Computed values

Q: What does WC give for V_Sn[0] in ordered Sn0.125Si0.875 (P-43m) (32-atom cell) (remark: doubtful: the moment doesn't fit the electron count, so bands are partly filled on this k-mesh)?
A: The total magnetic moment per cell is 0.645 μ_B and the largest on-site spin moment is 0.038 μ_B.

Task: estimate the GGA-PBE result for Zn_Al in InAlS3 (R-3) (1 in 6) (remark: doubtful: the moment doesn't fit the electron count, so bands are partly filled on this k-mesh).
Answer: total magnetic moment per cell 0.761 μ_B and largest on-site spin moment 0.070 μ_B

Q: What does DFT-LDA give for V_Cd[0] in cadmium gallate spinel (28-atom cell)?
A: The total magnetic moment per cell is 2 μ_B and the largest on-site spin moment is 0.503 μ_B.

Task: estimate the r²SCAN result for F_O (site 1 of 2) in Rb3NbO8 (I-42m) (1 in 16).
Answer: total magnetic moment per cell 1 μ_B and largest on-site spin moment 0.308 μ_B

Task: estimate the GGA-PBE result for F_i[0] in CsRbNi2Cl6 (P-6m2) (30-atom cell).
Answer: total magnetic moment per cell 11 μ_B and largest on-site spin moment 1.460 μ_B

Task: estimate the PBE+D3 result for V_Te[0] in CsRbTeBr6 (F-43m) (36-atom cell).
Answer: total magnetic moment per cell 2 μ_B and largest on-site spin moment 0.758 μ_B

Task: estimate the r²SCAN result for Au substituting for Zn in MgZnO2 (R-3m) (under -1.5% of biaxial strain in the (0001) plane ({111} on the underlying cubic axes), 12.5% Au).
Answer: total magnetic moment per cell 1 μ_B and largest on-site spin moment 0.495 μ_B

Task: estimate the GGA-PBE result for V_Sr[0] in Sr2Co2O5 (P4/mmm) (36-atom cell).
Answer: total magnetic moment per cell 23.2 μ_B and largest on-site spin moment 2.240 μ_B

Q: What does mBJ give for V_Ge[0] (site 2 of 3) in ordered Ge1.5Si1.5N4 (Pm) (28-atom cell)?
A: The total magnetic moment per cell is 4 μ_B and the largest on-site spin moment is 0.643 μ_B.

Task: estimate the r²SCAN result for V_Al[0] in 2H-aluminum nitride (36-atom cell).
Answer: total magnetic moment per cell 3 μ_B

Q: What does GGA-PBE give for Ti_Sc (4-fold site) in scandium aluminate (Cm) (25% Ti)?
A: The total magnetic moment per cell is 1 μ_B and the largest on-site spin moment is 0.651 μ_B.

Q: What does DFT-LDA give for Zn_Al in CuAu-ordered Al0.5Ga0.5N (P-4m2) (1 in 8) (remark: doubtful)?
A: The total magnetic moment per cell is 0.339 μ_B and the largest on-site spin moment is 0.054 μ_B.

Task: estimate the BLYP result for Vac_C[0] (3-fold site) in TlVC2 (R3m) (28-atom cell) (remark: doubtful: the moment doesn't fit the electron count, so bands are partly filled on this k-mesh).
Answer: total magnetic moment per cell 1.106 μ_B and largest on-site spin moment 0.286 μ_B

Task: estimate the SCAN result for N substituting for O (site 2 of 6) in HfZr3O8 (Amm2) (6.25% N).
Answer: total magnetic moment per cell 1 μ_B and largest on-site spin moment 0.497 μ_B

Task: estimate the PBE+D3 result for V_As[0] in Al3PAs2 (Imm2) (30-atom cell).
Answer: total magnetic moment per cell 0.998 μ_B and largest on-site spin moment 0.052 μ_B

Task: estimate the mBJ result for N_O (3-fold site) in sodium chromate (Cmcm) (12.5% N).
Answer: total magnetic moment per cell 1 μ_B and largest on-site spin moment 0.610 μ_B